DFT results

Compound; Symmetry; Functional; Result
SrYIn; No. 62; HSE06; "calculated minimum vertical gap between the valence and conduction bands 0.22 eV; calculated Eg (with SOC) 0.21 eV; calculated direct band gap with SOC 0.22 eV"
Li2Cu2TiS4; No. 121; r2SCAN; "n-type DOS effective mass 2.7 m_e; conduction-band effective DOS at 300 K 1.1e+20 cm⁻³; energy of the next conduction band above the lowest one 0.09 eV; mh* 1.1 m_e; density of states effective mass of holes 3.0 m_e; effective density of states for holes at T = 300 K 1.3e+20 cm⁻³"
SrAg2Au3; No. 63; r2SCAN; Fermi-level DOS including spin-orbit effects 0.34 per eV per atom
Ba2SrGa2Al3; No. 194; r2SCAN; "principal component of the electric field gradient at the aluminum site 0.82 ×10²¹ V/m²; (Vxx − Vyy)/Vzz at the Al site 0.16; absolute value of the nuclear quadrupole coupling constant of aluminum 2.91 MHz; frequency of the uppermost Al NQR line 0.868 MHz"
CaCo2ZnGe2; No. 164; r2SCAN; formation energy per atom -0.3 eV per atom
K6LiFe24S26Cl; No. 25; r2SCAN; cell volume per atom 20 A^3/atom
K6H3ClF2; No. 12; r2SCAN; cell volume per atom 23 A^3/atom
La2PS; No. 166; r2SCAN+rVV10; "average Bader charge of La 1.66 e; average Bader charge of P -1.83 e; average Bader charge of S -1.48 e"